With MACE-MPA-0 (machine-learned potential), we obtain for Ca3SbCl3 [Pm-3m, cubic] an E_f of -1.9 eV/atom. Calculations on Ba2LaS3 [P-3m1] with DFT-LDA yield an E_f of -2.3 eV/atom. Calculations on V4W [I4/m] with PET-OMat-S (machine-learned potential) yield an E_f of 0.0 eV/atom. With HSE06 hybrid DFT, we obtain for Cs3Au2Br [P4/mmm, tetragonal] (remark: doubtful: it includes the strain energy of another functional's geometry) an E_f of -0.8 eV/atom. With DFT-LDA, we obtain for chalcopyrite MgSnAs2 an E_f of -0.3 eV/atom. Measurements on GeO2 (phase not stated) find a formation enthalpy of -551 kJ/mol (298 K). With GGA-PBEsol, we obtain for GeO2 [I-4m2] an E_f of -1.6 eV/atom. Calculations on Ba6MoWO12 [R-3] with SCAN (remark: doubtful: it includes the strain energy of another functional's geometry) yield an E_f of -2.9 eV/atom. Calculations on Hf2ZrVN4 [Pmmm, orthorhombic] with GGA-PBEsol yield an E_f of -1.7 eV/atom. With optB88-vdW, we obtain for HfMo4Se10 [P-3m1] (remark: doubtful: it includes the strain energy of another functional's geometry) an E_f of -0.6 eV/atom. With AM05, we obtain for ScMgAl [Imma, orthorhombic] an E_f of -0.2 eV/atom. Calculations on WMoRh2 [I4/mmm, tetragonal] with DFT-LDA yield an E_f of -0.2 eV/atom. Calculations on SrAuSn3 [I4mm, tetragonal] with SOGGA yield an E_f of -0.5 eV/atom. Calculations on Ti2NbAlC2 [P6_3mc, hexagonal] with r2SCAN meta-GGA yield an E_f of -0.9 eV/atom. Calculations on Na2TlPO4 [I-42m] with r2SCAN meta-GGA yield an E_f of -2.1 eV/atom. Calculations on Rb3ClBr2 [P-3m1, trigonal] with HSE06 hybrid DFT yield an E_f of -2.0 eV/atom. Calculations on Pb3SnS2Se2 [R-3m, rhombohedral] with r2SCAN meta-GGA yield an E_f of -0.6 eV/atom. Calculations on ZnPbPAs [R3m, rhombohedral] with AM05 yield an E_f of 0.0 eV/atom. With LAK, we obtain for WVSi2 [P4mm, tetragonal] an E_f of -0.3 eV/atom. With GGA-PBEsol, we obtain for Ca4SOF4 [C2/m, monoclinic] an E_f of -3.3 eV/atom. Calculations on CaTlSeI [R3m, rhombohedral] with r2SCAN+rVV10 yield an E_f of -1.6 eV/atom. Calculations on AgZn2AlTe4 [I-42m, tetragonal] with HSE06 hybrid DFT yield an E_f of -0.6 eV/atom. With PET-OMat-S (machine-learned potential), we obtain for Ag2B2S3Se [C2] an E_f of -0.2 eV/atom. Calculations on K2Ag2TiS4 [C222, orthorhombic] with r2SCAN+rVV10 (remark: doubtful: it includes the strain energy of another functional's geometry) yield an E_f of -1.2 eV/atom. With GGA-PBEsol, we obtain for GdGa3O6 [R3] an E_f of -2.3 eV/atom.